La2Ag4ZnGa3 (space group P-4m2) was studied in BEEF-vdW, where its electronic density of states near the Fermi level (within about 0.4 eV) equals 0.676 states/eV per atom. Within rev-vdW-DF2, Mg substituting for Sn (next to 4 Au and 2 Sb) in AuSn<sub>3</sub>Sb<sub>2</sub> (space group I4/mmm) (1 in 15) is found to have an electronic density of states near the Fermi level (within about 0.4 eV) of 0.462 states/eV per atom. Sb substituting for Bi (site 2 of 4) in GeBi<sub>4</sub>S<sub>7</sub> (space group Cm) (1 in 12) was studied in LDA, where its calculated maximum gap around the Fermi energy equals 0.701 eV and its calculated ε(lowest unoccupied) − ε(highest occupied) equals 0.701 eV. The (110) surface of MgY2Sc (space group P4mm) (14.9 Å film) was studied in PBEsol, where its surface formation energy equals 1.06 J/m². Within HSEsol, Ga<sub>12</sub>Al<sub>6</sub>O<sub>2</sub>N<sub>13</sub>As<sub>3</sub> (space group Cm) (close pair) (remark: doubtful: it includes the strain energy of another functional's geometry) is found to have a pair interaction energy E<sub>int</sub> (negative values indicate attraction) of -1.662 eV. The (100) surface of SrPd<sub>2</sub>InSi (space group P4/nmm) (4.3 Å film) was studied in optB88-vdW, where its work function Φ equals 3.59 eV. Within BEEF-vdW, the (11-20) surface of CuGeAsSe (space group R3m) (5.9 Å film) (remark: doubtful) is found to have an electronic density of states near the Fermi level (within about 0.2 eV) of 0.471 states/eV per atom. Within PBEsol, a neutral Ti-on-Cu antisite defect in TiRhCuSn (space group F-43m) (32-atom cell, from the pure elements) (remark: doubtful) is found to have a defect formation enthalpy ΔH<sub>f</sub> of -0.33 eV. Within PET-OMat-S (machine-learned potential), the neutral B self-interstitial in Zr<sub>2</sub>MoB<sub>6</sub> (space group P6/mmm) (27-atom cell, from the pure elements) is found to have a defect formation enthalpy ΔH<sub>f</sub> of 4.03 eV. Within LDA+SOC, ScRh2Pt (space group P4/mmm) (remark: doubtful: it includes the strain energy of another functional's geometry) is found to have a formation energy from the elements of -0.77 eV per atom. Within PBEsol, the (11-20) surface of Ti4CrAlC2 (space group P-6m2) (7.5 Å film) is found to have an electronic density of states near the Fermi level (within about 0.2 eV) of 0.848 states/eV per atom, a near-E<sub>F</sub> spin polarization of 0.10 % and a maximum site-projected spin moment of 0.295 Bohr magnetons. A nanosheet of Sb<sub>2</sub>CrS<sub>6</sub> (space group C2/m) (1 layer) was studied in BEEF-vdW, where its total magnetic moment per atom equals 0.24 μB/atom. Within SevenNet-l3i5 (machine-learned potential), the (010) surface of Sc<sub>3</sub>As<sub>2</sub>S (space group Immm) (5.3 Å film) is found to have a surface formation energy of 0.50 J/m². Within PBEsol, Nb<sub>3</sub>W (space group R-3m) is found to have a lowest zone-center optical phonon frequency (negative if imaginary) of 143.1 cm^-1. Within MACE-MPA-0 (machine-learned potential), Te substituting for Mg in rock-salt MgSe (space group Fm-3m) (1 in 27) is found to have a substitutional energy of 4.46 eV. Within HSE06, a film with its surfaces parallel to the (11-20) planes of HfTiNi<sub>2</sub> (about 8 Å thick (on the ordered crystal's own axes), with Pd for the outermost Ni) is found to have a calculated band gap of 0.00 eV.